Computed values

Q: What does DFT-HSE06 give for barium ferrate (Pnma, #62)?
A: The calculated smallest direct gap is 3.29 eV.